DFT results

tetragonal Al2Pd3(112) slab [I4/mmm] by r2SCAN meta-GGA => E_surf 1.58 J/m2